First-principles data

Formula  Symmetry  System  Theory  Remark  Ionization energy [eV]
wurtz-stannite Ag2CdSiS4  -  (010) surface plane  DFT-r2SCAN  -  5.7
Li2CdSiTe4  Pmn2_1  (010) surface plane  r2SCAN+rVV10  -  5.5
SrSi4O9  Pbcm  (010) surface plane  DFT-r2SCAN  -  5.7
Ca3WO6  P2_1/c  (010) surface plane  DFT-r2SCAN  -  6.0
K4Zn3H2F8  I4/mmm  (001) surface  DFT-r2SCAN  -  4.2
NiFe2O4  I-42d  (100) surface plane  DFT-r2SCAN  -  5.0
NaLuO2  R-3m  (10-14) surface plane  r2SCAN+rVV10  -  4.5
CsNaCa4SiAs2  P2/m  (001) surface plane  DFT-r2SCAN  -  1.6
ordered W0.75Mo0.25O3  P-1  (001) surface plane  r2SCAN+U+rVV10  -  8.0
dehydroxylated pyrophyllite (Al2Si4O11)  P-1  (001) surface  r2SCAN+D4  -  7.3
Na2W4O13  P-1  (100) surface plane  DFT-r2SCAN  -  6.5
CsHfReN4  Pna2_1  (100) surface plane  r2SCAN+rVV10  -  4.7
K2DyReO6  Fm-3m  (100) surface plane  DFT-r2SCAN  4f levels left out  4.2
chalcopyrite BeSiAs2  I-42d  (110) surface  r2SCAN+rVV10  -  5.5
Si2ON2  Imm2  (100) surface plane  DFT-r2SCAN  -  6.7
CdGa2Al2SiSb6  I-42d  (110) surface plane  r2SCAN+rVV10  -  4.9